r²SCAN+rVV10 predicts that C20H20AsF6O4S8 (space group P-1) has a Bader partial charge averaged over C sites of 0.09 e, a Bader partial charge averaged over H sites of 0.07 e, a Bader partial charge averaged over As sites of 3.26 e, a Bader partial charge averaged over O sites of -1.12 e, a Bader partial charge averaged over S sites of 0.29 e and a Bader partial charge averaged over F sites of -0.71 e.